1. NH₂/H-terminated Si(100)-(2×1) (one of each per dimer, all NH₂ on the same side of the dimer row), band of the C-C stretch of CH3 bonded to C (mixed with the N-C stretch of CH2 bonded to C and N; the lower in wavenumber of 2 such; 2 modes per cell) at the reacting site after the step N-H* + Hf(NEtMe)4 → N-Hf(NEtMe)3* + HNEtMe, 1.2 nm² cell: DFT-PBEsol (remark: not checked against measurements; the product may have lower forms; rough, from few k-points) infrared intensity per cell, sum of the two in-plane polarizations 99 km/mol
2. (0001) face of 4H-SiC with each surface silicon capped by a single OH group, band of the torsion of OH bonded to Si (mixed with the bend of OH bonded to Hf and Si; one mode per cell) at the reacting site after the step O-H* + HfCl4 → O-HfCl3* + HCl, 1.0 nm² cell: rev-vdW-DF2 (remark: not checked against measurements; an idealized termination; the product may have lower forms) IR intensity per cell with the field normal to the surface 0.1 km/mol
3. β-Si3N4(0001) with 6.0 NH2 and 6.0 NH per nm², band of the twist of NH2 bonded to two Si (mixed with the Mo-N stretch of N bonded to Mo and Si; Si-N stretch of N bonded to Mo and Si; one mode per cell) at the reacting site after the step N-MoF5* + N2H4 → N-MoF4(NHNH2)* + HF (earlier: MoF6 binds at N-H and loses F as HF; one surface proton had also moved), 1.5 nm² cell: rev-vdW-DF2 (remark: not checked against measurements; the product may have lower forms) IR intensity per cell with the field normal to the surface 13 km/mol
4. bare Al(111), band of the umbrella of CH3 bonded to N (2 modes per cell) at the reacting site after the step SiMe3(NMe2) → SiMe3* + NMe2*, 1.1 nm² cell: rev-vdW-DF2 (remark: not checked against measurements; the product may have lower forms) IR intensity per cell with the field normal to the surface 1.2 km/mol
5. clean Si₀.₅Ge₀.₅(001)-(2×1) surface, band of the bend of SiH bonded to two Ge and Si (2 modes per cell) at the reacting site after the step Si2H6(g) → Si2H5* + H* (at the two atoms of one dimer (bare Si and bare Si)), 2.5 nm² cell: DFT-PBEsol (remark: not checked against measurements; the product may have lower forms) IR intensity per cell with the field normal to the surface 0.1 km/mol
6. hydroxylated (-111) face of monoclinic-phase HfO₂ with singly coordinated OH at 2.3 nm⁻² and bridging OH at 2.3 nm⁻², band of the Hf-O stretch of OH bonded to two Hf (one mode per cell) at the reacting site after the step O-H* + MoOCl4 → O-MoOCl3* + HCl, 1.3 nm² cell: DFT-PBEsol (remark: not checked against measurements; other bonds also changed, which the equation doesn't show; the product may have lower forms; less sure, as it couples to atoms that were held; rough, from few k-points) infrared intensity per cell, sum of the two in-plane polarizations 110 km/mol
7. α-cristobalite SiO2(101) with 4.9 single silanols per nm², band of the O-H stretch of weakly hydrogen-bonded OH bonded to Si (the higher in wavenumber of 2 such; 2 modes per cell) at the reacting site before the step O-H* + SiH2I2 → O-SiH2I* + HI, 1.6 nm² cell: DFT-PBEsol (remark: not checked against measurements; rough, from few k-points) infrared intensity per cell, sum of the two in-plane polarizations 790 km/mol
8. a-InGaZnO₄ terminated by OH at an areal density of 6.9 nm⁻², band of the antisymmetric deformation of CH3 bonded to Si (6 modes per cell) at the reacting site after the step O-H* + SiMe3(NMe2) → O-SiMe3* + HNMe2, 1.2 nm² cell: DFT-PBEsol (remark: not checked against measurements; one small patch, and a learned potential made the glass; the product may have lower forms; rough, from few k-points) infrared intensity per cell, sum of the two in-plane polarizations 31 km/mol
9. clean Ru(0001) surface, band of the symmetric Ru-O stretch of O bonded to C and three Ru (mixed with the motion of the slab's own bonds; skeletal bend at Ru bonded to O and 9 Ru; one mode per cell) at the reacting site before the step OMe* → H2C=O* + H* (earlier: OMe is adsorbed alone), 1.0 nm² cell: r2SCAN+rVV10 (remark: not checked against measurements) IR intensity per cell with the field normal to the surface 0.8 km/mol
10. AlN(10-10) fully covered with Al–OH and N–H groups (one adsorbate per top-layer Al or N), band of the bend of NH bonded to three Al (the lower in wavenumber of 2 such; 3 modes per cell) at the reacting site before the step O-H* + MoO2Cl2 → O-MoO2Cl* + HCl, 0.9 nm² cell: DFT-PBEsol (remark: not checked against measurements) IR intensity per cell with the field normal to the surface 3.7 km/mol
11. clean Ir(111) surface, band of the C-H stretch of CH3 bonded to C (the lower in wavenumber of 2 such; one mode per cell) at the reacting site after the step Pt(MeCp)Me3 → Pt(MeCp)Me2* + Me*, 1.0 nm² cell: rev-vdW-DF2 (remark: not checked against measurements; other bonds also changed, which the equation doesn't show; the product may have lower forms) IR intensity per cell with the field normal to the surface 0.0 km/mol
12. zinc-blende ZnS(110), with one H2S for each top Zn, a third of them split into SH and H, band of the torsion of SH2 bonded to Zn (one mode per cell) at the reacting site before the step S-H* + HfCl4 → S-HfCl3* + HCl, 1.2 nm² cell: rev-vdW-DF2 (remark: not checked against measurements) IR intensity per cell with the field normal to the surface 2.9 km/mol
13. bare anatase TiO₂(101) surface, band of the Ti-O stretch of O bonded to Hf and two Ti (mixed with the symmetric Hf-O stretch of O bonded to Hf and two Ti; one mode per cell) at the reacting site after the step HfCl4 → HfCl3* + Cl*, 1.2 nm² cell: r2SCAN+rVV10 (remark: not checked against measurements; the product may have lower forms) IR intensity per cell with the field normal to the surface 150 km/mol
14. hydroxylated α-Al₂O₃(0001) (15.3 bridging OH/nm²), band of the Al-O stretch of OH bonded to two Al and Hf (one mode per cell) at the reacting site before the step O-H* + O-Hf(OH)3* → (O)2Hf(OH)2* + H2O (earlier: HfCl4 binds at O-H and loses Cl as HCl, then H2O replaces the grafted group's Cl with OH, releasing HCl (three times)), 1.4 nm² cell: DFT-PBEsol (remark: not checked against measurements; less sure, as it couples to atoms that were held; rough, from few k-points) infrared intensity per cell, sum of the two in-plane polarizations 470 km/mol
15. MgO(111) with a bridging OH density of 13.1 nm⁻², band of the O-H stretch of hydrogen-bonded OH bonded to three Mg (3 modes per cell) at the reacting site after the step O-H* + HfCl4 → O-HfCl3* + HCl, 0.9 nm² cell: rev-vdW-DF2 (remark: not checked against measurements; the product may have lower forms) IR intensity per cell with the field normal to the surface 260 km/mol
16. bare InAs(110), band of the rock of CH3 bonded to N (the lower in wavenumber of 2 such; 3 modes per cell) at the reacting site after the step SiMe3(NMe2) → SiMe3* + NMe2*, 1.6 nm² cell: r2SCAN+rVV10 (remark: not checked against measurements; the product may have lower forms) IR intensity per cell with the field normal to the surface 0.7 km/mol